DFT results

Calculations on Zn-doped wurtzite BeO with Zn on 33.3% of cation sites (stress-free, one quasi-random Be32Zn16O48 cell, uniform polarization reversal through the layered hexagonal structure) with PBEsol (remark: the same calculation in r2SCAN+rVV10 missed its lab check; real films switch at far lower fields) yield a homogeneous-switching coercive field from the path's steepest slope, forward of 36.3 MV/cm and a theoretical intrinsic coercivity from the steepest slope of the polarization-reversal path, backward of 37.0 MV/cm.
With LDA, we obtain for wurtzite GaN with Be on 8.33% of the cation sites and Zr on 8.33% of the cation sites (stress-free, one quasi-random Ga40Be4Zr4N48 cell, uniform polarization reversal through the layered hexagonal structure) (remark: the same calculation in r2SCAN+rVV10 missed its lab check; real films switch at far lower fields) a homogeneous-switching coercive field from the path's steepest slope, forward of 29.2 MV/cm and a theoretical intrinsic coercivity from the steepest slope of the polarization-reversal path, backward of 30.2 MV/cm.
Calculations on polar orthorhombic Hf0.5Zr0.5O2 (space group Pca2_1) with 6.25% of the cations replaced by La and 6.25% by Ta ((001) film at -2% biaxial strain, one quasi-random Hf14Zr14La2Ta2O64 cell, uniform polarization reversal through the tetragonal structure) with r2SCAN (remark: the same calculation in r2SCAN+rVV10 missed its lab check; real films switch at far lower fields) yield a homogeneous-switching coercive field from the path's steepest slope, forward of 10.1 MV/cm and a theoretical intrinsic coercivity from the steepest slope of the polarization-reversal path, backward of 11.4 MV/cm.
Calculations on Y-doped wurtzite AlN with Y on 8.33% of cation sites ((0001) film at 0% biaxial strain, one quasi-random Al44Y4N48 cell, uniform polarization reversal through the layered hexagonal structure) with LDA (remark: the same calculation in r2SCAN+rVV10 missed its lab check; real films switch at far lower fields) yield a homogeneous-switching coercive field from the path's steepest slope, forward of 33.5 MV/cm and a theoretical intrinsic coercivity from the steepest slope of the polarization-reversal path, backward of 33.5 MV/cm.
With PBEsol, we obtain for Hf0.75Zr0.25O2:Ga (Pca2₁, 6.25% cation-site substitution, 1.56% of O sites vacant for charge balance) (stress-free, one quasi-random Hf23Zr7Ga2O63 cell, uniform polarization reversal with oxygen crossing the cation planes, through Pbcm) (remark: the same calculation in r2SCAN+rVV10 missed its lab check; real films switch at far lower fields) a homogeneous-switching coercive field from the path's steepest slope, forward of 16.8 MV/cm and a theoretical intrinsic coercivity from the steepest slope of the polarization-reversal path, backward of 15.9 MV/cm.
With r2SCAN+rVV10, we obtain for HfO2:Lu (Pca2₁, 6.25% cation-site substitution, 1.56% of O sites vacant for charge balance) ((111) film at -2% biaxial strain, one quasi-random Hf30Lu2O63 cell, uniform polarization reversal with oxygen crossing the cation planes, through Pbcm) (remark: this method missed its lab check; real films switch at far lower fields) a homogeneous-switching coercive field from the path's steepest slope, forward of 18.9 MV/cm and a theoretical intrinsic coercivity from the steepest slope of the polarization-reversal path, backward of 18.4 MV/cm.
Calculations on HfO2:Sc (Pca2₁, 6.25% cation-site substitution, 1.56% of O sites vacant for charge balance) ((111) film at +3% biaxial strain, one quasi-random Hf30Sc2O63 cell, uniform polarization reversal through the tetragonal structure) with PBEsol (remark: the same calculation in r2SCAN+rVV10 missed its lab check; the tetragonal structure is distorted; real films switch at far lower fields) yield a homogeneous-switching coercive field from the path's steepest slope, forward of 17.9 MV/cm and a theoretical intrinsic coercivity from the steepest slope of the polarization-reversal path, backward of 18.6 MV/cm.
With r2SCAN, we obtain for Pca21 Al:ZrO2 (6.25% Al on the cation sublattice, 1.56% compensating V_O on the O sublattice, dopants filling adjacent (001) cation planes in sequence) (stress-free, Zr30Al2O63 cell, uniform polarization reversal with oxygen crossing the cation planes, through Pbcm) (remark: the same calculation in r2SCAN+rVV10 missed its lab check; real films switch at far lower fields) a homogeneous-switching coercive field from the path's steepest slope, forward of 11.1 MV/cm and a theoretical intrinsic coercivity from the steepest slope of the polarization-reversal path, backward of 11.1 MV/cm.
Calculations on Hf0.25Zr0.75O2:Gd (Pca2₁, 6.25% cation-site substitution, 1.56% of O sites vacant for charge balance) (stress-free, one quasi-random Zr23Hf7Gd2O63 cell, uniform polarization reversal through the tetragonal structure) with r2SCAN (remark: the same calculation in r2SCAN+rVV10 missed its lab check; real films switch at far lower fields) yield a homogeneous-switching coercive field from the path's steepest slope, forward of 9.0 MV/cm and a theoretical intrinsic coercivity from the steepest slope of the polarization-reversal path, backward of 6.2 MV/cm.
Calculations on polar orthorhombic ZrO2 (space group Pca2_1) with 12.5% of the cations replaced by La and 6.25% by Mo (stress-free, one quasi-random Zr26La4Mo2O64 cell, uniform polarization reversal through the tetragonal structure) with r2SCAN (remark: the same calculation in r2SCAN+rVV10 missed its lab check; probably an upper bound; the tetragonal structure is distorted; real films switch at far lower fields) yield a homogeneous-switching coercive field from the path's steepest slope, forward of 4.2 MV/cm and a theoretical intrinsic coercivity from the steepest slope of the polarization-reversal path, backward of 14.5 MV/cm.
Calculations on Cd-doped wurtzite ZnS with Cd on 41.7% of cation sites (stress-free, one quasi-random Zn28Cd20S48 cell, uniform polarization reversal through the layered hexagonal structure) with r2SCAN (remark: the same calculation in r2SCAN+rVV10 missed its lab check; real films switch at far lower fields) yield a homogeneous-switching coercive field from the path's steepest slope, forward of 31.0 MV/cm and a theoretical intrinsic coercivity from the steepest slope of the polarization-reversal path, backward of 32.1 MV/cm.
With LDA, we obtain for In-doped wurtzite GaN with In on 16.7% of cation sites ((0001) film at -1% biaxial strain, one quasi-random Ga40In8N48 cell, uniform polarization reversal through the layered hexagonal structure) (remark: the same calculation in r2SCAN+rVV10 missed its lab check; real films switch at far lower fields) a homogeneous-switching coercive field from the path's steepest slope, forward of 48.8 MV/cm and a theoretical intrinsic coercivity from the steepest slope of the polarization-reversal path, backward of 49.0 MV/cm.
Calculations on wurtzite-type AlN with magnesium substituted on 8.33% and titanium on 8.33% of the cation sites ((0001) film at -1% biaxial strain, one quasi-random Al40Mg4Ti4N48 cell, uniform polarization reversal through the layered hexagonal structure) with PBEsol (remark: the same calculation in r2SCAN+rVV10 missed its lab check; real films switch at far lower fields) yield a homogeneous-switching coercive field from the path's steepest slope, forward of 32.0 MV/cm and a theoretical intrinsic coercivity from the steepest slope of the polarization-reversal path, backward of 30.7 MV/cm.
With PBEsol, we obtain for Pca2₁ Hf0.5Zr0.5O2 with 12.5% Ce on the cation sites ((001) film at 0% biaxial strain, one quasi-random Hf14Zr14Ce4O64 cell, uniform polarization reversal with oxygen crossing the cation planes, through Pbcm) (remark: the same calculation in r2SCAN+rVV10 missed its lab check; real films switch at far lower fields) a homogeneous-switching coercive field from the path's steepest slope, forward of 15.1 MV/cm and a theoretical intrinsic coercivity from the steepest slope of the polarization-reversal path, backward of 15.2 MV/cm.
With r2SCAN+rVV10, we obtain for polar orthorhombic HfO2 (space group Pca2_1) with 6.25% of the cations replaced by Mg and 6.25% by W (stress-free, one quasi-random Hf28Mg2W2O64 cell, uniform polarization reversal through the tetragonal structure) (remark: this method missed its lab check; the tetragonal structure is distorted; real films switch at far lower fields) a homogeneous-switching coercive field from the path's steepest slope, forward of 16.5 MV/cm and a theoretical intrinsic coercivity from the steepest slope of the polarization-reversal path, backward of 17.2 MV/cm.
With LDA, we obtain for polar orthorhombic (Pca21) Hf0.5Zr0.5O2 with Mg on 3.12% of the cation sites, compensating vacancies on 1.56% of the O sites and uncompensated vacancies on 1.56% of the O sites (stress-free, one quasi-random Zr16Hf15MgO62 cell, uniform polarization reversal through the tetragonal structure) (remark: the same calculation in r2SCAN+rVV10 missed its lab check; real films switch at far lower fields) a homogeneous-switching coercive field from the path's steepest slope, forward of 9.0 MV/cm and a theoretical intrinsic coercivity from the steepest slope of the polarization-reversal path, backward of 10.2 MV/cm.
With r2SCAN+rVV10, we obtain for polar orthorhombic HfO2 (space group Pca2_1) with 6.25% of the cations replaced by Sr and 12.5% by Ta (stress-free, one quasi-random Hf26Ta4Sr2O64 cell, uniform polarization reversal with the polar and spacer layers swapping roles) (remark: this method missed its lab check; real films switch at far lower fields) a homogeneous-switching coercive field from the path's steepest slope, forward of 9.6 MV/cm and a theoretical intrinsic coercivity from the steepest slope of the polarization-reversal path, backward of 9.0 MV/cm.
With r2SCAN, we obtain for polar orthorhombic (Pca21) Hf0.5Zr0.5O2 ((101) film at -2% biaxial strain, one quasi-random Hf16Zr16O64 cell, uniform polarization reversal with oxygen crossing the cation planes, through Pbcm) (remark: the same calculation in r2SCAN+rVV10 missed its lab check; real films switch at far lower fields) a homogeneous-switching coercive field from the path's steepest slope, forward of 14.9 MV/cm and a theoretical intrinsic coercivity from the steepest slope of the polarization-reversal path, backward of 15.0 MV/cm.
Calculations on polar orthorhombic ZrO2 (space group Pca2_1) with 3.12% of the cations replaced by Ca and 6.25% by Nb (stress-free, one quasi-random Zr29Nb2CaO64 cell, uniform polarization reversal with oxygen crossing the cation planes, through Pbcm) with LDA (remark: the same calculation in r2SCAN+rVV10 missed its lab check; real films switch at far lower fields) yield a homogeneous-switching coercive field from the path's steepest slope, forward of 14.9 MV/cm and a theoretical intrinsic coercivity from the steepest slope of the polarization-reversal path, backward of 15.0 MV/cm.
Calculations on polar orthorhombic ZrO2 (space group Pca2_1) with 6.25% of the cations replaced by Y and 3.12% by W (stress-free, one quasi-random Zr29Y2WO64 cell, uniform polarization reversal with the polar and spacer layers swapping roles) with r2SCAN (remark: the same calculation in r2SCAN+rVV10 missed its lab check; real films switch at far lower fields) yield a homogeneous-switching coercive field from the path's steepest slope, forward of 7.1 MV/cm and a theoretical intrinsic coercivity from the steepest slope of the polarization-reversal path, backward of 7.8 MV/cm.
With PBEsol, we obtain for wurtzite AlN:Mg,Zr (12.5 cation% Mg, 12.5 cation% Zr, dopants filling adjacent basal cation planes sequentially) (stress-free, Al36Mg6Zr6N48 cell, uniform polarization reversal through the layered hexagonal structure) (remark: the same calculation in r2SCAN+rVV10 missed its lab check; real films switch at far lower fields) a homogeneous-switching coercive field from the path's steepest slope, forward of 21.7 MV/cm and a theoretical intrinsic coercivity from the steepest slope of the polarization-reversal path, backward of 21.7 MV/cm.
With LDA, we obtain for HfO2:Er (Pca2₁, 6.25% cation-site substitution, 1.56% of O sites vacant for charge balance) ((001) film at 0% biaxial strain, one quasi-random Hf30Er2O63 cell, uniform polarization reversal through the tetragonal structure) (remark: the same calculation in r2SCAN+rVV10 missed its lab check; the tetragonal structure is no minimum here, so the path may pass by others; real films switch at far lower fields) a homogeneous-switching coercive field from the path's steepest slope, forward of 13.9 MV/cm and a theoretical intrinsic coercivity from the steepest slope of the polarization-reversal path, backward of 12.5 MV/cm.
With PBEsol, we obtain for Pca2₁ Hf0.5Zr0.5O2 with 6.25% Al on cation sites and 3.12% F on anion sites (stress-free, one quasi-random Hf15Zr15Al2O62F2 cell, uniform polarization reversal with the polar and spacer layers swapping roles) (remark: the same calculation in r2SCAN+rVV10 missed its lab check; another path to the same state is lower; real films switch at far lower fields) a homogeneous-switching coercive field from the path's steepest slope, forward of 12.7 MV/cm and a theoretical intrinsic coercivity from the steepest slope of the polarization-reversal path, backward of 9.4 MV/cm.
Calculations on polar orthorhombic ZrO2 (space group Pca2_1) with 6.25% of the cations replaced by Ca and 12.5% by Nb (stress-free, one quasi-random Zr26Nb4Ca2O64 cell, uniform polarization reversal with the polar and spacer layers swapping roles) with r2SCAN (remark: the same calculation in r2SCAN+rVV10 missed its lab check; real films switch at far lower fields) yield a homogeneous-switching coercive field from the path's steepest slope, forward of 7.3 MV/cm and a theoretical intrinsic coercivity from the steepest slope of the polarization-reversal path, backward of 7.4 MV/cm.